1. CsKMoF6 (P-31c, No. 163): r²SCAN+U shifted to the HSE06 gap refractive index at 589 nm (across c) 1.46, refractive index at 589 nm (along c) 1.45
2. titanium niobium oxide (P1, No. 1): r²SCAN shifted to the HSE06 gap refractive index at 589 nm (at 34° from a) 2.25, refractive index at 589 nm (at 37° from b) 2.26, refractive index at 589 nm (at 14° from c) 2.30
3. insoluble anhydrite (calcium sulfate): r²SCAN shifted to the HSE06 gap refractive index at 589 nm (along a) 1.62, refractive index at 589 nm (along b) 1.66, refractive index at 589 nm (along c) 1.62; vs lab value: refractive index = 1.57 (anhydrous)
4. CuInSb2S5 (Cmc21, No. 36): r²SCAN shifted to the HSE06 gap refractive index at 589 nm (along a) 4.35, refractive index at 589 nm (along b) 4.13, refractive index at 589 nm (along c) 3.84
5. NaLuCl4 (Pbcn, No. 60): r²SCAN+rVV10 shifted to the HSE06 gap refractive index at 589 nm (along a) 1.73, refractive index at 589 nm (along b) 1.74, refractive index at 589 nm (along c) 1.73
6. C22H30CoN12O8 (P-1): r²SCAN+rVV10 shifted to the HSE06 gap refractive index at 589 nm (at 46° from b) 1.55, refractive index at 589 nm (nearly perpendicular to the bc plane) 1.72, refractive index at 589 nm (at 41° from c) 1.78
7. MgAl2H8 (P-3m1): r²SCAN+rVV10 shifted to the HSE06 gap refractive index at 589 nm (across c) 1.72, refractive index at 589 nm (along c) 1.70
8. Sr2SnBiAs (P21/m): r²SCAN shifted to the HSE06 gap with spin–orbit coupling refractive index at 589 nm (along b) 3.78, refractive index at 589 nm (at 52° from a) 3.49, refractive index at 589 nm (at 36° from c) 4.49
9. PbAc2Br8 (C2/m): r²SCAN shifted to the HSE06 gap with spin–orbit coupling refractive index at 589 nm (at 42° from c) 2.01, refractive index at 589 nm (at 40° from a) 2.15, refractive index at 589 nm (along b) 2.17
10. C14H18O2 (P-1, No. 2): r²SCAN+rVV10 shifted to the HSE06 gap refractive index at 589 nm (at 49° from b) 1.63, refractive index at 589 nm (at 38° from c) 1.67, refractive index at 589 nm (nearly perpendicular to the bc plane) 1.84
11. silver chromium diselenide (R3m, No. 160): r²SCAN shifted to the HSE06 gap refractive index at 589 nm (across c) 3.91, refractive index at 589 nm (along c) 3.72
12. Cs3KAu4 (Pmmm): r²SCAN shifted to the HSE06 gap refractive index at 589 nm (along a) 3.06, refractive index at 589 nm (along b) 3.07, refractive index at 589 nm (along c) 3.07